Simulation summary

crystal & symmetry & case & theory & remark & thermoelectric power at 600 K and a carrier density of 1e+18 cm⁻³ [μV/K] & thermoelectric power at 600 K and a carrier density of 1e+19 cm⁻³ [μV/K] & thermoelectric power at 600 K and a carrier density of 1e+20 cm⁻³ [μV/K] & thermoelectric power at 600 K and a carrier density of 1e+21 cm⁻³ [μV/K] \\
\hline
KNaNdTaO5 & P4/nmm & holes & HSE06 hybrid DFT & - & 664 & 465 & 268 & 99 \\
BiSiTe3 & #148 & mobile electrons & r2SCAN+SOC & The undoped crystal's own electrons and holes change the coefficient by 10 μV/K or more up to 10¹⁸ per cm³ at 600 K and up to 10¹⁹ at 900 K, and the second set's often at heavier doping and lower temperature too. Those values hang on the gap, and on giving electrons and holes the same relaxation time. r2SCAN usually makes a gap too narrow. HSE06 gives these bands a gap of 0.39 eV & -274 & -238 & -126 & -44 \\
Ba2CuO2Br & R-3m & electrons & r2SCAN+SOC & - & -696 & -497 & -302 & -122 \\
barium tungstate-II & - & hole carriers & r2SCAN+SOC & The holes are so heavy that they may hop rather than move in bands, which the calculation assumes & 770 & 572 & 374 & 182 \\